Calculated properties

- WSnTe4 (P3m1): optB88-vdW (remark: doubtful: it includes the strain energy of another functional's geometry) formation energy 0.18 eV per atom
- AsSbSeTe2 (Cm): PBE+D3(BJ) formation energy -0.11 eV per atom
- TaPb2CGe2 (P3m1): PET-OMat-S (machine-learned potential) formation energy 0.71 eV per atom
- nickel disilicide (Fm-3m): vdW-DF-C09 formation energy -0.37 eV per atom; vs measured: formation enthalpy = -92.9 kJ/mol (298 K)
- Ta2Si4C3Ge3 (P3m1): rev-vdW-DF2 formation energy 0.14 eV per atom
- ordered InSe0.75S0.25 (P-3m1), ordered P-3m1 structure with 17% unlike-atom pairs: r²SCAN+D3(BJ) formation energy -0.68 eV per atom
- Pb6Se5Te (P-6m2): PBEsol formation energy -0.39 eV per atom
- Pt5PdGe2Si (Pm): MACE-MPA-0 (machine-learned potential) formation energy -0.46 eV per atom